## gaseous CrO2(OH)(OtBu), name: (tert-butoxo)(hydroxo)dioxochromium
ωB97M-V without VV10//ωB97X-D3(BJ) results
molecular dipole moment: 2.94 D

## Ga_As near the Al2O3/In0.5Ga0.5As(110) interface, 9.1 Å into the In0.5Ga0.5As from interface 2, the lower (110) face of In0.5Ga0.5As against Al2O3, at a site bonded to 2 Ga + 2 In
r²SCAN results
remark: one site in one model; shallow levels aren't counted
q(EF = E_VBM), In0.5Ga0.5As: 0.00 e
stable charge state at the CBM of In0.5Ga0.5As: -1 e

## gaseous Co(MeCp)(CO), name: carbonyl(methylcyclopentadienyl)cobalt
binary-encounter-Bethe (BEB) theory on Hartree-Fock orbitals with an ωB97M-V threshold results
remark: not checked against measurements
kiz (Maxwellian, Te = 2 eV): 8.8e-16 m³/s
kiz (Maxwellian, Te = 3 eV): 5.1e-15 m³/s

## hydroxylated m-HfO2(001) with 7.6 bridging OH/nm², band of the bend of OH bonded to two Hf (the 3rd highest in wavenumber of 4 such; 3 modes per cell) at the reacting site after the step O-H* + MoO2Cl2 → O-MoO2Cl* + HCl, 1.1 nm² cell
PBEsol results
remark: not checked against measurements; the product may have lower forms
IR intensity per cell with the field normal to the surface: 0.5 km/mol